| Compound | Symmetry | Case | Method | Remark | Result | measured |
|---|---|---|---|---|---|---|
| BiAgBaSe3 | P21/m | - | r2SCAN | - | unit cell dimension a 8.824 Å; length of lattice vector b 4.323 Å; unit cell dimension c 9.528 Å | - |
| (100)-oriented Zn2BeMgO4 surface | I-42m | 8.8 Å film | r2SCAN | - | E_surf 2.91 J/m² | - |
| infinite-layer CuCaO2 | - | Ga atom occupying a Cu lattice site, 1 in 8 | r2SCAN | - | unit cell dimension a 3.854 Å; unit cell dimension c 3.157 Å; average distance from the dopant site to its 4 nearest neighbors 1.893 Å; ΔV/V (per-atom volumes) 0.878 % | - |
| alpha-SnS | Pnma | Re substituting for Sn, 1 in 16 | TM | - | net spin magnetization integrated over the cell 1 μ_B; largest local spin magnetic moment μ_spin 0.814 μ_B | - |
| (001)-oriented AlGa2InO6 surface | C2/c | 5.2 Å film | LDA | - | conduction band minimum below the vacuum level 5.63 eV | - |
| ZnBi2F12 | - | sheet | LDA | - | computed largest E_g near the Fermi energy 4.169 eV; computed E_gap (HOMO-LUMO) 2.420 eV | - |
| Bi2Sr5O2 | P4/mmm | S atom occupying an O lattice site, 1 in 8 | B1WC | - | computed largest E_g near the Fermi energy 1.462 eV; computed E_gap (HOMO-LUMO) 1.462 eV | - |
| Zn3Se2Te | F222 | - | PET-MAD-S 1.6 (machine-learned potential) | - | bulk modulus K 55 GPa | - |
| PbLiRbCl6 | P312 | neutral Kr interstitial, 27-atom cell | DD-RSH-CAM | - | computed E_gap (HOMO-LUMO) 4.580 eV | - |
| (10-11)-oriented Bi surface | P63/mmc | 7.7 Å film | r2SCAN | - | workfunction 4.38 eV | Bi (R-3m): work function 4.22 eV (relatively uncertain value, photoemission) |
| Hg2Cd2Se3Te | P3m1 | Sb atom occupying a Se lattice site (next to 1 Cd and 3 Hg), 1 in 12 | HSE06 | - | substitutional energy 1.70 eV | - |
| Sn2S3Te | - | neutral Te vacancy in a sheet, 36-atom cell | PBEsol | doubtful | workfunction 4.98 eV | - |
| SnCu2Au2 | P4/mbm | neutral missing Cu atom, 30-atom cell | HSE06 | - | density of states within about 0.4 eV of the Fermi energy 0.233 states/eV per atom | - |
| (11-20)-oriented CuGeAsS surface | R3m | 5.7 Å film | r²SCAN+SOC | - | workfunction 5.25 eV | - |
| Al2Ti5C3 | R-3m | vanadium atom occupying an Al lattice site, 1 in 8 | r2SCAN | - | unit cell dimension a 3.057 Å; unit cell dimension c 48.68 Å; average distance from the dopant site to its 12 nearest neighbors 2.977 Å; ΔV/V (per-atom volumes) -0.112 % | - |
| Zr2SrBa3S4Te4 | Amm2 | - | r2SCAN | - | computed energy gap 0.28 eV | - |